Computed values

Formula & Symmetry & System & Theory & Result & experiment \\
\hline
Fe$_4$CoAlSi$_4$ (105) & P4mm, No. 99 & - & r2SCAN & specific surface energy 1.88 J m-2 & - \\
Mg$_2$Ge$_3$O$_8$ & P6$_3$mc, No. 186 & - & HSE06 & theoretical lowest direct bandgap 4.83 eV; theoretical band gap with SOC 4.79 eV & - \\
gamma-In$_2$Se$_3$ & - & - & r2SCAN+rVV10 & phononic thermal conductivity κ$_{ph}$ parallel to the crystallographic a axis at 300 K from the BTE at the r2SCAN level 1.28 W m-1 K-1; κ$_{ph}$(300 K) parallel to b from the Peierls–Boltzmann equation at the r²SCAN level 1.28 W m-1 K-1; lattice thermal conductivity along [001] at 300 K obtained by solving the BTE with r2SCAN force constants 1.26 W m-1 K-1; Λ$_{50}$ at 300 K (phonon BTE, r2SCAN) 65.7 nm; direction-averaged phonon thermal conductivity of the isotopically pure crystal at 300 K from the Boltzmann transport equation with r2SCAN 1.29 W m-1 K-1; four-phonon contribution to the total scattering rate of heat-carrying phonons at 300 K (BTE, r2SCAN) 8.6 % & In2Se3 (α): thermal conductivity = 1.05 W/(m K) (300 K); In2Se3 (β, R-3m): thermal conductivity = 4 W/(m K) (in the basal plane, 5 nm thick layer, micro-Raman with FEA) \\
Ca$_4$ZrN$_3$ & P2$_1$/m, No. 11 & wavelength: 633, thickness: 10 & r2SCAN, from the optical spectrum & ω$_p$,intra 1.91 eV & - \\
W$_5$Be$_2$Si & I4/mcm, No. 140 & - & r2SCAN & density ρ 15.23 g cm⁻³; energy above the lowest-energy combination of other phases -16 meV/atom; E$_{coh}$ per atom 6.71 eV/atom; electronic DOS g(E$_F$) 0.41 per eV per atom & - \\
NiGe$_2$ (211) & Fm$\bar{3}$m, No. 225 & NM calculation & r2SCAN & specific surface energy 0.97 J m-2 & - \\
Nb$_5$C$_4$N & P$\bar{6}$m2, No. 187 & - & anisotropic Eliashberg theory in r2SCAN & anisotropic Eliashberg T$_c$ (r2SCAN) 5.4 K & - \\
Sr$_4$TiTa$_3$O$_{12}$ (310) & Im$\bar{3}$m, No. 229 & - & r2SCAN & specific surface energy 1.28 J m-2 & - \\